{"compound": "SiHBr2_ads → SiBr2_ads + H_ads on silicon-terminated Mo3Si(110)", "method": "harmonic transition-state theory on r²SCAN+rVV10//rev-vdW-DF2", "remark": "the same calculation in rev-vdW-DF2 missed its lab check on barriers", "lg(k_fwd/s⁻¹) at 200 °C": 9.4, "lg(k_fwd/s⁻¹) at 300 °C": 10.1, "lg(k_fwd/s⁻¹) at 400 °C": 10.6, "log10 of the reverse rate constant in s⁻¹ at 300 °C, per site at unit coverages": 11.4}
{"compound": "the reaction SiH2F2* → SiHF2* + H* on Si/Ti-terminated C54-TiSi2(131) (axes a < b < c)", "method": "harmonic transition-state theory on r²SCAN+rVV10//rev-vdW-DF2", "remark": "the same calculation in rev-vdW-DF2 missed its lab check on barriers", "lg(k_fwd/s⁻¹) at 200 °C": 13.0, "lg(k_fwd/s⁻¹) at 300 °C": 13.1, "lg(k_fwd/s⁻¹) at 400 °C": 13.1, "log10 of the reverse rate constant in s⁻¹ at 300 °C, per site at unit coverages": 8.3, "log10 of the reactive sticking coefficient at 300 °C": 0.0}
{"compound": "bond scission of adsorbed C2H5 that gives CH3CH* and H* on ruthenium (0001)", "method": "harmonic transition-state theory on RPBE//rev-vdW-DF2", "lg(k_fwd/s⁻¹) at 200 °C": 11.1, "lg(k_fwd/s⁻¹) at 300 °C": 11.5, "lg(k_fwd/s⁻¹) at 400 °C": 11.7, "log10 of the reverse rate constant in s⁻¹ at 300 °C, per site at unit coverages": 6.9}
{"compound": "the reaction cyclo[C(CH2CH3)(SiCl)CHCHCHCH]* → cyclo[C(CH2CH3)(Si)CHCHCHCH]* + Cl* on Si-terminated NiSi2(111)", "method": "harmonic transition-state theory on r²SCAN+rVV10//rev-vdW-DF2", "remark": "the same calculation in rev-vdW-DF2 missed its lab check on barriers", "lg(k_fwd/s⁻¹) at 200 °C": 2.1, "lg(k_fwd/s⁻¹) at 300 °C": 4.2, "lg(k_fwd/s⁻¹) at 400 °C": 5.7, "log10 of the reverse rate constant in s⁻¹ at 300 °C, per site at unit coverages": 3.1}